Calculated properties

TiRuNiAl (F-43m), neutral Al-on-Ru antisite, 32-atom cell, from the pure elements; hybrid DFT (HSE06) (remark: doubtful: it includes the strain energy of another functional's geometry); ΔE$_f$ 1.8 eV
La5PSe4 (I4/mmm), (110) surface, 9.0 Å film; HISS; workfunction 2.3 eV
Ga$_4$Al$_3$N$_5$P$_2$ (Cm), neutral vacant Al site (Va$_{\mathrm{Al}}$) (site 1 of 3), 28-atom cell; r2SCAN+D4; calculated energy gap between occupied and unoccupied states 0.000 eV
Pb$_5$SnSe$_6$ (P$\bar{3}$m1), neutral vacant Pb site (Va$_{\mathrm{Pb}}$) (site 2 of 3), 36-atom cell; DFT (PBEsol) (remark: doubtful: the moment doesn't fit the electron count, so bands are partly filled on this k-mesh); total magnetic moment per cell 1.683 μB; max. atomic spin moment m$_s$ 0.071 μB
AsOF (Pna2$_1$), neutral vacant F site (Va$_{\mathrm{F}}$), 24-atom cell; r2SCAN+D3(BJ)-ATM; total magnetic moment per cell 1 μB; max. atomic spin moment m$_s$ 0.201 μB
Hf$_3$C$_2$ (C2/m); DFT (PBEsol); DOS near E$_F$ (about ±0.4 eV) 0.470 states/eV per atom
Sr$_2$Mg$_2$SiGe (P4mm), neutral Mg-on-Ge antisite defect (Mg$_{\mathrm{Ge}}$), 24-atom cell, from the pure elements; MACE-MPA-0 (machine-learned potential); ΔE$_f$ 2.3 eV
CsNa$_2$H$_3$ (Immm), substitutional Pb impurity at the Na site (Pb$_{\mathrm{Na}}$), 1 in 18; r2SCAN+rVV10; substitution energy 2.4 eV
Zr$_5$AgIn$_4$ (P4/mmm), substitutional Cd impurity at the In site (Cd$_{\mathrm{In}}$) (site 1 of 2), 1 in 16; DFT (PBEsol); substitution energy 0.4 eV
UAl$_3$ (Pm$\bar{3}$m), substitutional In impurity at the Al site (In$_{\mathrm{Al}}$), 1 in 24; DFT (PBEsol) (remark: not the ground state); lattice constant a 4.234 angstrom; mean dopant–neighbour distance over the 12 closest atoms 3.038 angstrom; change in cell volume per atom 1.175 %
InGa$_2$As$_3$(110) surface (C222$_1$), 11.0 Å film; DFT (PBEsol); ionization potential 4.7 eV
Mg$_2$MnIr$_5$B$_2$ (P4/mbm), neutral Ir-on-Mn antisite defect (Ir$_{\mathrm{Mn}}$), 40-atom cell, from the pure elements; PET-OMat-S (machine-learned potential) (remark: not the ground state); ΔE$_f$ 1.2 eV
Sc$_3$RhPt$_3$ (R$\bar{3}$); hybrid DFT (HSE06); DOS near E$_F$ (about ±0.4 eV) 0.378 states/eV per atom
Ge$_4$Si (I4$_1$/amd), neutral vacant Ge site (Va$_{\mathrm{Ge}}$) (next to 4 Ge), 50-atom cell, Si-rich; r2SCAN+rVV10 (remark: doubtful); ΔE$_f$ 3.0 eV
AgS2 (P2/c), neutral Ag vacancy (site 1 of 2), 24-atom cell, Ag-rich; DFT (r2SCAN); ΔE$_f$ 1.6 eV
CsSrF3 (P4/mbm), neutral F vacancy (4-fold site), 40-atom cell; DFT (r2SCAN); total magnetic moment per cell 1 μB; max. atomic spin moment m$_s$ 0.029 μB
CsAgBiCl$_6$ (C2); SevenNet-0 (machine-learned potential); K$_0$ 12 GPa
Cd$_2$Hg$_3$Zn$_2$Te$_7$ (Cm), substitutional Se impurity at the Te site (Se$_{\mathrm{Te}}$) (site 3 of 7), 1 in 21; DFT (LDA) (remark: doubtful: it includes the strain energy of another functional's geometry); substitution energy -0.1 eV
V$_2$CGe(11$\bar{2}$0) surface (P6$_3$/mmc), 7.4 Å film; DFT (r2SCAN); specific surface energy 2.5 J/m2
AgBiF$_4$ (P4/mmm); PET-MAD-S 1.6 (machine-learned potential); K$_0$ 81 GPa
Pd$_4$Au$_4$Bi, (100) surface slab, about 9 Å thick (on the ordered crystal's own axes), with Cu for the outermost Au; HISS; calculated band gap 0.0 eV
In$_3$Ga$_2$Sb$_5$ (I$\bar{4}$m2); DFT (r2SCAN); lattice constant a 4.515 angstrom; unit-cell parameter c 32.00 angstrom; density ρ 5.563 g cm⁻³; mean nearest-neighbour distance 2.743 angstrom; shortest interatomic distance 2.695 angstrom
Ti2MoC2Si (P63mc), neutral C vacancy (next to 6 Ti), 48-atom cell; r2SCAN+D3(BJ); DOS near E$_F$ (about ±0.4 eV) 0.337 states/eV per atom
BaCaZn (P4/mmm), substitutional Sr impurity at the Ba site (Sr$_{\mathrm{Ba}}$), 25% Sr; r2SCAN+D3(BJ); DOS near E$_F$ (about ±0.4 eV) 0.826 states/eV per atom